## SiO2(101) surface (α-cristobalite) bearing 4.9 OH/nm² as single silanols, reaction O-H* + SbCl3 → O-SbCl2* + HCl (first ligand exchange), 1.63 nm² surface cell
transition-state theory on rev-vdW-DF2//r2SCAN+rVV10 results
remark: r2SCAN+rVV10 missed its lab check on barriers; the products lie above the transition state; this method's largest rise lies between other states
log10 of the reaction rate per free site in s⁻¹ from the gas at 1 Torr and 100 °C: 0.5
log10 of the reaction rate per free site in s⁻¹ from the gas at 1 Torr and 200 °C: 0.4
log10 of the reaction rate per free site in s⁻¹ from the gas at 1 Torr and 300 °C: 0.4
log10 of the reaction rate per free site in s⁻¹ from the gas at 1 Torr and 400 °C: 0.4
log10 of the rate constant in s⁻¹ from the adsorbed state at 100 °C: 4.8
log10 of the rate constant in s⁻¹ from the adsorbed state at 200 °C: 6.3

## (100) germanium with a 2×1 dimer reconstruction and every dimer atom singly F-terminated, etch step (*Ge)2(*GeF)GeF + MeOH(g) → (*Ge)2(*GeF)Ge(OCH3) + HF(g) (MeOH replacing F), 1.28 nm² surface cell
transition-state theory on rev-vdW-DF2//r2SCAN+rVV10 results
remark: r2SCAN+rVV10 missed its lab check on barriers; the products lie above the transition state
log10 of the reaction rate per free site in s⁻¹ from the gas phase at 1 Torr and 250 °C: 4.7
log10 of the reaction rate per free site in s⁻¹ from the gas phase at 1 Torr and 600 °C: 3.5
log10 of the rate constant in s⁻¹ for reaction from the adsorbed state at 25 °C: 7.7
log10 of the rate constant in s⁻¹ for reaction from the adsorbed state at 250 °C: 9.6
log10 of the rate constant in s⁻¹ for reaction from the adsorbed state at 600 °C: 10.5